Simulation summary

With r2SCAN+rVV10, we obtain for Tl2TeCl6 (Fd-3m, no. 227) a formation enthalpy of -0.9 eV per atom.